Simulation summary

According to r2SCAN meta-GGA, an O atom (bonded to 1 In and 3 Zn; 3.31 Å from the defect) at an O vacancy holding one H (charge +1; as H on metal; the missing O was bonded to 4 Zn; nearest metals Zn at 1.8 Å, Zn at 1.8 Å, Zn at 2.0 Å, Zn at 2.4 Å and Zn at 3.1 Å) in amorphous In-Zn oxide (In:Zn = 1:2) (remark: not checked against measurements; a learned potential made the glass; without the cell's charged background, about 0.2 eV higher per unit of positive charge; with the core hole its sign may differ) has an initial-state O 1s binding-energy shift (relative to its element's mean in the defect-free film) of -0.20 eV and an initial-state O 1s binding-energy shift (relative to the same atom without the defect) of 0.18 eV.
According to r2SCAN on HSE06 geometries, the complex formed by a substitutional S impurity and a substitutional Sn impurity in Si (charge +1, spin 1/2, about C3v symmetry, nucleus: Si with 4 Si at 2.35 to 2.37 Å, 3.76 Å from the atom with the most spin, mean of 6 alike) (remark: probably depends on the cell's size) has a net spin on the atom (in its Voronoi cell) of 0.012 electrons.
At the ωB97M-V//ωB97X-D3(BJ) level, the gas-phase dissociative electron attachment e⁻ + NbCl5(NCMe) → NbCl4(NCMe)⁻ (rearranged) + Cl (NCMe: acetonitrile) (remark: not checked against measurements; a ground state's spin is unsure) shows a thermochemical threshold energy at 0 K of 0.28 eV.
At the optB88-vdW//rev-vdW-DF2 level, the reaction Hf(NH2)F* → Hf(NH2)* + F* on Hf/N-terminated HfN(100) (remark: the same calculation in rev-vdW-DF2 missed its lab check) shows an activation barrier from the adsorbed reactant of 1.62 eV.
At the r2SCAN meta-GGA level, GaAs (F-43m) (uniaxial tension along [100] superimposed on a constant hydrostatic pressure of 8 GPa, other stress components relaxed, stress and strain relative to the hydrostatic state) (remark: past the first instability in r2SCAN) shows a transverse strain (perpendicular to the load and to [010], at 25% tensile strain) of -6.2 %.
According to r2SCAN meta-GGA, a Ga vacancy with added 2 H near the interface of Al2O3 on GaN(0001) (at a depth of 3.4 Å in GaN, measured from interface 1 between its Ga face (0001) and Al2O3) (remark: one site in one model; a metastable level in HSE06; the same calculation in HSE06 missed its lab check) has a transition level above valence band of GaN (0/-1) of 0.60 eV.
According to HSE06 hybrid DFT, the complex formed by Mg replacing Si and Mg replacing Si in alpha-quartz SiO2 (P3_221) (charge -1, spin 1/2, about C1 symmetry, nucleus: O with 1 Si at 1.56 Å and 1 Mg at 1.88 Å, 2.49 Å from the atom with the most spin) has an isotropic ¹⁷O hyperfine coupling a of -14.1 MHz, an axial ¹⁷O hyperfine coupling b (A∥ = a + 2b) of -6.02 MHz, a quadrupole coupling eQVzz/h of ¹⁷O of -2.24 MHz, a field-gradient asymmetry η of 0.20, a net spin on the atom (in its Voronoi cell) of 0.034 electrons and a net s spin on the atom (in its PAW sphere) of 0.002 electrons.
According to r2SCAN meta-GGA, a Zn atom (bonded to 4 O; 3.28 Å from the defect) at interstitial H (charge +1; as a hydroxyl; nearest metals Zn at 2.3 Å, Zn at 2.4 Å, Zn at 2.4 Å, Ga at 2.6 Å and Zn at 3.1 Å) in Ga-Zn-O in the amorphous phase (Ga:Zn at. ratio 1:5) (remark: not checked against measurements; a learned potential made the glass; includes a lasting rearrangement of the glass; without the cell's charged background, about 0.2 eV higher per unit of positive charge; with the core hole its sign may differ) has an initial-state Zn 1s binding-energy shift (relative to its element's mean in the defect-free film) of -0.35 eV and an initial-state Zn 1s binding-energy shift (relative to the same atom without the defect) of 0.00 eV.
According to binary-encounter-Bethe (BEB) theory on Hartree-Fock orbitals with an ωB97M-V threshold, gaseous Cu(acac)(thf) (name: (acetylacetonato)(tetrahydrofuran)copper) (remark: not checked against measurements; its ionization threshold is unsure) has an electron-impact ionization rate coefficient (Maxwellian electrons, kT = 2 eV) of 8.2e-16 m³/s, an electron-impact ionization rate coefficient (Maxwellian electrons, kT = 3 eV) of 5.2e-15 m³/s, an electron-impact ionization rate coefficient (Maxwellian electrons, kT = 5 eV) of 3.1e-14 m³/s and an electron-impact ionization rate coefficient (Maxwellian electrons, kT = 10 eV) of 1.7e-13 m³/s.
At the r2SCAN+rVV10 level, one triplet O2 molecule in amorphous phase of TiSi2O6 (most stable site in a single supercell, center 3.2 Å from the nearest unperturbed host atom, shortest guest–host distance d(O–Ti) = 2.95 Å, static) (remark: a learned potential made the glass; bonds of the glass change; the search can miss sites where the gas takes an electron or reacts) shows a harmonic wavenumber of the guest with the glass held still (highest mode) of 1630 cm-1, a harmonic wavenumber of the guest with the glass held still (2nd highest mode) of 110 cm-1, a harmonic wavenumber of the guest with the glass held still (3rd highest mode) of 80 cm-1, a harmonic wavenumber of the guest with the glass held still (4th highest mode) of 60 cm-1, a harmonic wavenumber of the guest with the glass held still (5th highest mode) of 40 cm-1 and a harmonic wavenumber of the guest with the glass held still (6th highest mode) of 30 cm-1.
At the rev-vdW-DF2 level, NH3(ads) → NH2(ads) + H(ads) on MeCp-covered Ru(0001) (1.9 MeCp/nm²) (1.59 nm² surface supercell) (remark: not checked against measurements) shows a reaction energy (each species adsorbed separately) of -0.39 eV.
At the GGA-PBEsol level, a C adatom on Nb(100) (remark: the same calculation in r2SCAN+rVV10 missed its lab check on barriers) shows a hopping diffusion barrier in the easiest direction of 1.941 eV.
According to r2SCAN meta-GGA, an O atom (bonded to 2 Ga and 1 Zn; 2.78 Å from the defect) at an O vacancy (charge +2; the missing O was bonded to 2 Ga and 1 Zn; nearest metals Zn at 1.6 Å, Ga at 2.2 Å, Ga at 2.6 Å, Zn at 3.2 Å and Ga at 3.3 Å) in amorphous Ga-Zn oxide (Ga:Zn = 1:1) (remark: not checked against measurements; a learned potential made the glass; includes a lasting rearrangement of the glass; without the cell's charged background, about 0.2 eV higher per unit of positive charge; with the core hole its sign may differ) has an initial-state O 1s binding-energy shift (relative to its element's mean in the defect-free film) of -0.16 eV and an initial-state O 1s binding-energy shift (relative to the same atom without the defect) of 0.08 eV.
At the PBE0-D3(BJ) on r2SCAN+rVV10 geometries level, the reaction Ge-Se + CH3OH → Ge-OCH3 + H-Se of one molecule with one Ge-Se bond in amorphous GeSe (at one 2.41 Å bond picked for a low transition state and for a low product, with the attacked Ge bonded to 1 Se and 3 Ge, and the leaving Se to 2 Ge at an angle of 113° to the bond) (remark: the same calculation in r2SCAN+rVV10 missed its lab check on reaction energies; a learned potential made the glass; the attacked bond doesn't fully break) shows a reaction energy (from the free gas and the empty glass, negative if favourable) of 0.55 eV.
At the CCSD(T)//ωB97X-D3(BJ) level, the gas-phase dissociation SiCl(OMe)3 → SiCl(OMe)2 + OCH3 (remark: not checked against measurements) shows a bond dissociation energy at 0 K of 5.35 eV.
According to ωB97M-V//ωB97X-D3(BJ), the gas-phase conversion of ReF6 to Re(SiCl3)F5 via silylation by Si2Cl6 with release of SiCl3F has a Eckart tunneling factor at the highest transition state (100 °C) of 1.1, a Eckart tunneling factor at the highest transition state (200 °C) of 1, a Eckart tunneling factor at the highest transition state (300 °C) of 1 and a Eckart tunneling factor at the highest transition state (400 °C) of 1.